Simulation summary

When CdIn$_{2}$SnO$_{6}$ (P$\bar{6}$m2) is calculated with PBEsol, the mean atomic volume is 14 Å3/atom.
When Al3P2As (P3m1) (-1.2% biaxial strain in the (0001) plane) is calculated with PW91, the mean atomic volume is 21 Å3/atom.